Sc35AlSb18P18 (#156) / r2SCAN / volume 21.9 Å³/atom